{"formula": "SnHgCu2TeSe3", "sg": "Cm", "xc": "r2SCAN", "shear modulus [GPa]": 21, "Young's modulus [GPa]": 56}
{"formula": "Hf2Y2N3", "sg": "C2/m", "xc": "r2SCAN+rVV10", "shear modulus [GPa]": 116, "Young's modulus [GPa]": 282}
{"formula": "LuNi4B", "sg": "P6/mmm", "xc": "r2SCAN+rVV10", "shear modulus [GPa]": 90, "Young's modulus [GPa]": 233}
{"formula": "V5GeSi2", "sg": "I4/mcm", "xc": "r2SCAN", "shear modulus [GPa]": 127, "Young's modulus [GPa]": 313}
{"formula": "Ga2MgSiN4", "sg": "Pmn21", "xc": "r2SCAN", "shear modulus [GPa]": 113, "Young's modulus [GPa]": 283}
{"formula": "Ga3Cu2Zr2", "sg": "I4/mmm", "xc": "r2SCAN", "shear modulus [GPa]": 32, "Young's modulus [GPa]": 89}
{"formula": "BiCd2O6As", "sg": "Cmc21", "xc": "PBEsol", "shear modulus [GPa]": 28, "Young's modulus [GPa]": 76}
{"formula": "AgInGeS4", "sg": "I-4", "xc": "r2SCAN+rVV10", "shear modulus [GPa]": 20, "Young's modulus [GPa]": 50}
{"formula": "monoclinic NiLuO3", "xc": "r2SCAN+U", "shear modulus [GPa]": 92, "Young's modulus [GPa]": 239}
{"formula": "AlCu4Y", "sg": "Cmmm", "xc": "r2SCAN", "shear modulus [GPa]": 55, "Young's modulus [GPa]": 143}
{"formula": "CuAg2SbTe4", "sg": "I-4", "xc": "r2SCAN", "shear modulus [GPa]": 14, "Young's modulus [GPa]": 39}
{"formula": "Ir3Ba4O10", "sg": "Cmce", "xc": "r2SCAN", "shear modulus [GPa]": 48, "Young's modulus [GPa]": 126}
{"formula": "PbTe3", "sg": "P4/mmm", "xc": "r2SCAN+rVV10", "shear modulus [GPa]": 14, "Young's modulus [GPa]": 39}
{"formula": "GaCa3N3", "sg": "P21/c", "xc": "r2SCAN", "shear modulus [GPa]": 48, "Young's modulus [GPa]": 124}
{"formula": "MgH2Se2O8", "sg": "P21/c", "xc": "r2SCAN+rVV10", "shear modulus [GPa]": 25, "Young's modulus [GPa]": 61}
{"formula": "Au2Sr5O8", "sg": "I4/mmm", "xc": "r2SCAN", "shear modulus [GPa]": 41, "Young's modulus [GPa]": 108}